formula & symmetry & theory & formation energy [eV/atom] \\
\hline
cubic CNi$_6$Zn$_2$ & Fm-3m & DFT (r2SCAN) & -0.2 \\